Simulation summary

| crystal | case | method | remark | result |
|---|---|---|---|---|
| gas-phase reaction Co(acnac)2 → Co(acnac) + acnac | acnac: 4-methylamino-3-penten-2-onato | a collision-limit estimate on ωB97M-V//PBE0-D3(BJ) | not checked against measurements; a ground state's spin is unsure | upper limit of log10 k∞ (k∞ in s⁻¹) at 200 °C -26.4; upper limit of log10 k∞ (k∞ in s⁻¹) at 300 °C -18.2; upper limit of log10 k∞ (k∞ in s⁻¹) at 400 °C -12.4 |
| gas-phase reaction GaEt3(NCMe) → GaEt3 + MeCN | NCMe: acetonitrile | a collision-limit estimate on ωB97M(2)//PBE0-D3(BJ) | not checked against measurements | upper limit of log10 k∞ (k∞ in s⁻¹) at 200 °C 11.9; upper limit of log10 k∞ (k∞ in s⁻¹) at 300 °C 12.8 |
| the gas-phase reaction Si(NMe2)(OiPr)3 → Si(OiPr)3 + NMe2 | - | a collision-limit estimate on CCSD(T)//PBE0-D3(BJ) | not checked against measurements | upper limit of log10 k∞ (k∞ in s⁻¹) at 200 °C -27.6; upper limit of log10 k∞ (k∞ in s⁻¹) at 300 °C -19.2; upper limit of log10 k∞ (k∞ in s⁻¹) at 400 °C -13.3 |
| gas-phase reaction SiCpCl3 → SiCl3 + Cp | - | a collision-limit estimate on PBE0-D3(BJ) | not checked against measurements | upper limit of log10 k∞ (k∞ in s⁻¹) at 200 °C -13.3; upper limit of log10 k∞ (k∞ in s⁻¹) at 300 °C -7.5; upper limit of log10 k∞ (k∞ in s⁻¹) at 400 °C -3.4 |
| gas-phase reaction AlHMe2 → AlHMe + Me | - | a collision-limit estimate on ωB97M(2)//PBE0-D3(BJ) | not checked against measurements | upper limit of log10 k∞ (k∞ in s⁻¹) at 200 °C -20.8; upper limit of log10 k∞ (k∞ in s⁻¹) at 300 °C -14.0; upper limit of log10 k∞ (k∞ in s⁻¹) at 400 °C -9.2 |
| gas-phase reaction Pb(OiPr)4 → Pb(OiPr)3 + OiPr | - | a collision-limit estimate on r2SCAN-D4//PBE0-D3(BJ) | not checked against measurements | upper limit of log10 k∞ (k∞ in s⁻¹) at 200 °C 2.7; upper limit of log10 k∞ (k∞ in s⁻¹) at 300 °C 5.9; upper limit of log10 k∞ (k∞ in s⁻¹) at 400 °C 8.1 |
| the gas-phase reaction AlMe2Cl(NH3) → AlMe2Cl + NH3 | - | a collision-limit estimate on PBE0-D3(BJ) | not checked against measurements | upper limit of log10 k∞ (k∞ in s⁻¹) at 200 °C 4.8; upper limit of log10 k∞ (k∞ in s⁻¹) at 300 °C 6.9; upper limit of log10 k∞ (k∞ in s⁻¹) at 400 °C 8.4 |
| the gas-phase reaction Pt(iPr-fmd)2 → Pt(iPr-fmd) + iPr-fmd | iPr-fmd: N,N'-diisopropylformamidinato | a collision-limit estimate on ωB97M-V//PBE0-D3(BJ) | not checked against measurements | upper limit of log10 k∞ (k∞ in s⁻¹) at 200 °C -26.4; upper limit of log10 k∞ (k∞ in s⁻¹) at 300 °C -17.9; upper limit of log10 k∞ (k∞ in s⁻¹) at 400 °C -12.0 |